First-principles data

MgTaCo2 [P4/mmm], biaxial ε∥ = -0.8%, (001) plane by PBEsol -> cell volume per atom 14 A^3/atom